Calculated properties

Compound	Symmetry	Case	Method	Remark	Result
SnSi4C2Ge3	Imm2	-	r²SCAN+D3(BJ)	doubtful	density of states within about 0.2 eV of the Fermi level 0.116 states/eV per atom
Ba₃La₄O₉	R3, #146	O-site Br (site 3 of 3), 1 in 18	PBEsol	-	substitution energy 2.72 eV